Calculated properties

We ran r²SCAN on Pd5Zn2 (I4/mmm, #139) (spin-orbit: if heavy) and found that its resistivity at 300 K of a square wire 8 nm wide in r2SCAN, with any correction for spin-orbit coupling is 11.2 μΩ cm.
When LiCu2VSe4 (P-42m, #111) is calculated with r²SCAN, the electronic permittivity by r2SCAN is 5.93.
We ran r²SCAN on Co2AlGe2 (P-3m1, #164) and found that its rise of the highest Raman-active line for 1% of linear compression is 12.5 cm⁻¹.
When CdSbP (P41, #76) is calculated with HSE06, the formation energy is -0.07 eV/atom.
When Ni2MnO4 (Cmmm, #65) is calculated with r²SCAN+U, the lead of the lowest order, collinear or not, over parallel spins is 75 meV per magnetic atom.
When YSi9O2 (P-3m1, #164) is calculated with r²SCAN, the magnetic moment is 0.00 μB/atom.
We ran the Boltzmann equation for a metal (on r²SCAN's electron-phonon coupling, with PBEsol's spin-orbit correction) on ReB2-type WB2 (P63/mmc) (spin-orbit: if heavy) and found that its phonon-limited resistivity at 300 K is 13.26 μΩ cm, its phonon-limited resistivity at 300 K along the best direction in r2SCAN, with any correction for spin-orbit coupling is 7.65 μΩ cm, its ratio of the highest to the lowest resistivity by direction in r2SCAN, with any correction for spin-orbit coupling is 2.74, its mean free path of electrons at 300 K in r2SCAN, with any correction for spin-orbit coupling is 23.4 nm, its Drude lifetime of the electrons at 300 K in r2SCAN, with any correction for spin-orbit coupling is 37.3 fs and its resistivity at 300 K of a square wire 8 nm wide in r2SCAN, with any correction for spin-orbit coupling is 21.5 μΩ cm.
We ran r²SCAN+rVV10 on Ni2Zr3S6 (R3, #146) and found that its electron mass in the lightest direction is 0.65 mₑ, its electron mass in the heaviest direction is 1.01 mₑ, its electrons' distance to the next band at their edge is 0.70 eV, its electrons' least distance to the next band, among the states near their edge is 0.29 eV, its distance from the electrons' edge to the other spin's is 0.00 eV and its hole mass in the lightest direction is 0.29 mₑ.